| Formula | Space group | Case | Theory | Remark | Result |
|---|---|---|---|---|---|
| vanadium pentoxide (V<sub>2</sub>O<sub>5</sub>) | C2/m, No. 12 | oxygen-site chlorine (Cl<sub>O</sub>) (3-fold site), 1 in 20 | r2SCAN | - | substitution energy 2.32 eV |
| CuScBaSe<sub>3</sub> | P2<sub>1</sub>/m, No. 11 | - | r2SCAN | - | formation energy -1.72 eV/atom |
| ScBi2InO6 | R3 | Sn substituting for Bi (site 2 of 2), 1 in 8 | PBEsol | - | substitution energy 0.44 eV |
| AlGa<sub>3</sub>N<sub>2</sub>As<sub>2</sub> | Cm, No. 8 | neutral arsenic antisite on the gallium site (As<sub>Ga</sub>) (site 2 of 3), 32-atom cell | HISS | - | density of states within about 0.4 eV of the Fermi level 0.041 states/eV per atom |
| RuLa<sub>2</sub>NaO<sub>6</sub> | P2<sub>1</sub>/c, No. 14 | ruthenium-site rhenium (Re<sub>Ru</sub>), 1 in 4 | r2SCAN+rVV10 | not the ground state | substitution energy -1.80 eV |
| NaGeP | P6<sub>3</sub>mc, No. 186 | neutral germanium antisite on the phosphorus site (Ge<sub>P</sub>), 24-atom cell, from the pure elements | PET-OMat-S (machine-learned potential) | - | formation energy 1.06 eV |
| laitakarite (Bi<sub>4</sub>Se<sub>3</sub>) | - | bismuth-site beryllium (Be<sub>Bi</sub>) (3-fold site), 1 in 16 | HSE06+D3(BJ) | doubtful | net spin moment of the cell 0.000 μB; largest spin moment on one atom 0.000 μB |
| Sr3Pd8Au | C2/m | neutral Pd vacancy (6-fold site), 36-atom cell, from the pure elements | GAM | doubtful: it includes the strain energy of another functional's geometry | formation energy 0.54 eV |
| FeLiO<sub>3</sub> | P1, No. 1 | iron-site ruthenium (Ru<sub>Fe</sub>) (site 2 of 2), 1 in 6 | OFR2 | not the ground state | net spin moment of the cell 14 μB; largest spin moment on one atom 2.082 μB |
| Ga<sub>3</sub>NAs<sub>2</sub> | C222<sub>1</sub>, No. 20 | neutral arsenic vacancy (V<sub>As</sub>) (site 2 of 2), 24-atom cell, from the pure elements | LDA | doubtful: it includes the strain energy of another functional's geometry | formation energy 2.53 eV |
| Ni3Ti-type Pt<sub>3</sub>Ti | - | platinum-site antimony (Sb<sub>Pt</sub>) (site 1 of 2), 1 in 24 | HSE06 | - | substitution energy 2.20 eV |
| AgMgBa | I4/mmm, No. 139 | (100)-oriented surface, 4.7 Å film | PBEsol | - | surface energy 0.55 J/m2 |
| A15 AuV<sub>3</sub> | - | vanadium-site aluminum (Al<sub>V</sub>), 1 in 24 | PBEsol | - | density of states within about 0.4 eV of the Fermi level 1.294 states/eV per atom |
| AlGa<sub>3</sub>SeTe<sub>5</sub> | Cm, No. 8 | - | WC | - | mean electron effective mass 0.15 m_e |
| HfZrTiS2Se4 | P-1 | - | rVV10 | - | formation energy -1.35 eV/atom |
| Mg3Y3PdGa2 | P31m | neutral Pd-on-Ga antisite, 27-atom cell, from the pure elements | SevenNet-l3i5 (machine-learned potential) | - | formation energy -0.33 eV |